Computed values

[r2SCAN meta-GGA] CuAs (#194): shear modulus = 28 GPa, Young's modulus = 79 GPa
[r2SCAN+D4] molybdenite (molybdenum(IV) sulfide) (#194): shear modulus = 38 GPa, Young's modulus = 92 GPa [experimental value: Young's modulus 200 GPa (bulk, approximate)]
[r2SCAN+rVV10] CsNb16Si4Te16 (#87): shear modulus = 14 GPa, Young's modulus = 36 GPa
[r2SCAN meta-GGA] Ni2RuRe3O11F (#38): shear modulus = 87 GPa, Young's modulus = 229 GPa
[r2SCAN meta-GGA] ordered BaW0.5Mo0.5O4 (#82): shear modulus = 26 GPa, Young's modulus = 68 GPa
[r2SCAN+rVV10] (H3O)2SnCl6·8H2O (#14): shear modulus = 8 GPa, Young's modulus = 20 GPa
[r2SCAN meta-GGA] ordered Hf0.75Zr0.25C (#65): shear modulus = 190 GPa, Young's modulus = 451 GPa
[r2SCAN meta-GGA] ordered AlSe0.5S0.5 (#160): shear modulus = 15 GPa, Young's modulus = 37 GPa
[r2SCAN meta-GGA] Ti5Re4 (#164): shear modulus = 91 GPa, Young's modulus = 237 GPa
[r2SCAN meta-GGA] Eu2HfN3 (#164): shear modulus = 111 GPa, Young's modulus = 269 GPa
[r2SCAN meta-GGA] Zr5Ge4 (#14): shear modulus = 76 GPa, Young's modulus = 191 GPa
[r2SCAN meta-GGA] MnCrN2 (#123): shear modulus = 160 GPa, Young's modulus = 395 GPa